## O vacancy with 2 neighboring O replaced by 2 N, near the a-HfO2/a-In2O3 interface, 1.0 Å deep in a-HfO2, measured from interface 1
r²SCAN results
remark: one site in one model; one charge is only metastable; involves a charge at which two N have bonded as N2 or its anion; the defect moves or rebonds away from this site; includes a wider rearrangement of the stack; the same calculation in HSE06 missed its lab check
transition level above valence band of amorphous In2O3 (+3/+2): 1.39 eV
transition level above valence band of amorphous In2O3 (+2/+1): 2.96 eV
transition level above valence band of amorphous In2O3 (+2/0): 2.26 eV